DFT results

orthorhombic CaAl2S4 in Pnma; DFT (r2SCAN); bulk modulus 62 GPa
monoclinic Pd5RhTe4(001) in C2; RPBE (remark: relaxed again to a volume 9% larger than its try's); adsorption energy of H by RPBE 0.00 eV
Sr2Pt(OH)2S2 in P21/c; hybrid DFT (HSE06); calculated band gap 2.54 eV
rhombohedral TmLuCl6 in R-3; hybrid DFT (HSE06) (remark: 4f levels left out); calculated least direct gap 6.42 eV